Calculated properties

With DFT-r2SCAN, we obtain for In2SiGeO7 (Imma) (remark: doubtful: the cell and its end members may not have kept one structure) an alloy formation enthalpy from the Fd-3m parent compounds In2Si2O7 and In2Ge2O7 of -1.920 meV/atom.